Simulation summary

bixbyite (Ia-3) Y2O3 with a hydroxylated (111) face carrying bridging OH at an areal density of 3.1 nm⁻², Cl atom (in Cl3Hf; bonded to Hf, and to Y of the surface) of the adsorbed product of the step O-H* + HfCl4 → O-HfCl3* + HCl, coverage 0.52 per nm² by HSE06 ΔSCF on r2SCAN+rVV10 geometries (remark: its lab check passed, but had no case like this; the product may have lower forms) => core-level Cl 2p3/2 binding energy (from the vacuum level of the adsorbate-free surface, calibrated to one measured line) 202.82 eV
wurtzite ZnO (P63mc), Si on Zn's site next to a vacancy of Zn, charge +2, spin 1, about Cs symmetry by r2SCAN on HSE06 geometries => net spin on all the O atoms 1.83 electrons, net spin on all the Si atoms 0.00 electrons, net spin on all the Zn atoms 0.17 electrons
a-TiO2 with a surface OH coverage of 4.1 per nm², tetrakis(dimethylamido)hafnium adsorbed on a full inhibitor layer of aniline (bound by aniline + OH* → C6H6N* + H2O; 2.7 per nm²), less one molecule per cell,, 1.46 nm² cell, gas at 10 Pa by transition-state theory on optB88-vdW//r2SCAN+rVV10 (remark: not checked against measurements; one patch of a glass that a learned potential made; with estimated vibrations) => log10 of the equilibrium fractional coverage by the intact molecule, ignoring reactions (250 °C) 0.0
BCl3 adsorbed on Si0.5Ge0.5(100)-(2×1), with one H on each dimer atom, coverage 0.82 per nm², intact by r2SCAN+rVV10 (remark: one random arrangement of the alloy) => deformation energy of the surface 0.01 eV, deformation energy of the adsorbate 0.00 eV, interaction energy of the deformed adsorbate and surface -0.30 eV, nonlocal dispersion term of the adsorption energy -0.22 eV, zero-point energy change on adsorption 0.01 eV, highest harmonic wavenumber of the adsorbate 946 cm-1
amorphous mixed oxide of indium, gallium and zinc in the atomic proportions 4:2:3, Zn atom (bonded to 4 O; 2.54 Å from the defect) at interstitial H (charge -1; as a hydroxyl; nearest metals Zn at 2.5 Å, In at 2.7 Å, In at 2.7 Å, In at 2.9 Å and Ga at 3.1 Å) by HSE06 on r2SCAN geometries (remark: such values missed their lab check; a learned potential made the glass; it may ionize in a larger cell; metals trap two of the electrons, and in HSE06 such forms are almost never as stable as charge +1) => quadrupole coupling C_Q of ⁶⁷Zn -21.9 MHz
amorphous InGaZnO4 with a low mass density of 5.24 g cm⁻³, Zn atom (bonded to 4 O; 2.72 Å from the defect) at an O vacancy holding one H (charge -1; as H on metal; the missing O was bonded to 1 In, 1 Ga and 1 Zn; nearest metals Zn at 1.5 Å, Ga at 1.9 Å, In at 2.2 Å, Zn at 2.7 Å and In at 3.1 Å) by r²SCAN (remark: not checked against measurements; a learned potential made the glass; metals trap two of the electrons, and in HSE06 such forms are almost never as stable as charge +1; without the cell's charged background, about 0.2 eV higher per unit of positive charge; with the core hole its sign may differ) => initial-state Zn 1s binding-energy shift (relative to its element's mean in the defect-free film) -0.14 eV, initial-state Zn 1s binding-energy shift (relative to the same atom without the defect) -0.19 eV
amorphous In-Ga-Zn oxide (In:Ga:Zn = 5:1:3), Zn atom (bonded to 5 O at 2.01 to 2.14 Å), defect-free, quenched sample 2 by r²SCAN (remark: such values missed their lab check; a learned potential made the glass) => quadrupole coupling C_Q of ⁶⁷Zn 15.8 MHz, field-gradient asymmetry η 0.64
the 180° domain wall on (010) in polar orthorhombic (Pca21) ZrO2, with the tetragonal pattern kept and the polar layers shifted by half a cell, at -1% biaxial strain across the polar axis by r2SCAN+rVV10 => mean bond length of Zr (inside a domain) 2.151 Å, mean bond length of Zr (at the wall) 2.185 Å, mean bond length of Zr (at the moving wall's transition state) 2.230 Å
the gas-phase dissociative ionization e⁻ + SnHBr2 → SnHBr⁺ + Br + 2 e⁻ by r2SCAN-D4//ωB97X-D3(BJ) (remark: not checked against measurements) => thermochemical threshold energy at 0 K 10.96 eV
gas-phase reaction Hf(N(CH3)2)3Cp + HOSiH2OSiH2OH → Hf(OSiH2OSiH2OH)(N(CH3)2)2Cp + HN(CH3)2, second reactant: a molecular model of a pair of neighbouring silanols; surface modeled: silica by ωB97M-V//ωB97X-D3(BJ) (remark: not checked against measurements; a proton relay through the neighboring OH wasn't searched, and can be far lower) => activation enthalpy at 298 K (from separated reactants, singlet path) -54.6 kJ/mol
[OsO4](aq) + H2O ⇌ [OsO4(OH)]⁻(aq) + H⁺(aq) by LC-ωPBE-D3(BJ)/SMD//B3LYP-D4 with no outer waters and a literature proton hydration energy (remark: the same calculation in ωB97M-V/SMD missed its lab check; the method's mean absolute error on like measurements is 4.1 log units) => pKa at 25 °C 20.1
hexagonal GaN (P63mc) with Ge substituting for 6.25% of the Ga atoms (2.7×10²¹ cm⁻³), periodic array of neutral dopants, at the undoped r2SCAN lattice, no spin-orbit coupling by LAK on r2SCAN geometries (remark: the same calculation in HSE06 missed its lab check) => optical effective mass of the electrons 0.624 m_e, unscreened plasma energy 2.46 eV
H2O adsorbed on the α-cristobalite SiO2 (101) surface (4.9 single silanols nm⁻²), coverage 0.61 per nm², intact by r2SCAN+rVV10 (remark: this method missed its lab check) => adsorption energy (negative if bound) -0.74 eV
O-site N dopant in a-In2O3, mean over sites, Fermi level at the conduction band minimum, against ½N2 and ½O2 by HSE06 (remark: a learned potential made the glass; not checked against measurements, and a related check on crystals missed) => formation energy (charge +1) 4.90 eV, formation energy (charge -1) 4.39 eV
tetragonal (P42/nmc) HfO2 doped with 6.25 at.% Ti (cation basis), clamped to the polar phase's (001) plane at -1% biaxial strain, in its own lowest orientation, one quasi-random Hf30Ti2O64 cell by r2SCAN+rVV10 (remark: the tetragonal cell is distorted, and is tetragonal only on average) => density 10.282 g/cm³, effective polar phonon frequency 274 cm-1
gaseous HOSiH2OSiH2OSiH2OSiH2Cl by ωB97X-D3(BJ) => dipole moment 1.80 D